Crystal; System; Functional; Length of the new H-As bond in the product [Å]; Length of the new O-Ga bond in the product [Å]
bare GaAs(110); reaction H2O → OH* + H* (dissociative adsorption), 1.35 nm² cell; r2SCAN+rVV10; 1.54; 1.79